DFT results

tetragonal Ti<sub>3</sub>Pd<sub>2</sub>Zn [P4mm] by DFT (PBEsol) (remark: without LO-TO splitting) => highest phonon wavenumber at q = 0 (without LO–TO splitting) 307 cm⁻¹
trigonal BaCa<sub>2</sub>Br<sub>6</sub> [P-31m] by HSE06 hybrid DFT => a-axis length 7.473 Å, unit cell dimension c 6.970 Å, ρ 3.433 g/cm3, ⟨d<sub>NN</sub>⟩ 2.944 Å, smallest first-neighbour distance of bromine 2.905 Å, longest center-to-vertex distance in the Br coordination polyhedron 3.253 Å